Computed values

Within DFT-r2SCAN, V2SiGeO4 in R-3m, No. 166 ((1,1) superlattice) is found to have a density of 5.251 g/cm³, a mean distance to the nearest neighbour of 1.929 Å, a lattice constant a of 2.769 Å, a lattice constant c of 38.08 Å, a mean distance from Ge to its 2 nearest neighbours of 2.160 Å and a mean distance from Si to its 2 nearest neighbours of 1.796 Å.
SrCaAg2AsP in P-3m1 (2 + 2 superlattice) was studied in DFT-r2SCAN, where its density equals 5.443 g/cm³, its mean distance to the nearest neighbour equals 2.784 Å, its lattice constant a equals 4.434 Å, its lattice constant c equals 16.10 Å, its mean distance from As to its 3 nearest neighbours equals 2.561 Å and its mean distance from P to its 3 nearest neighbours equals 2.561 Å.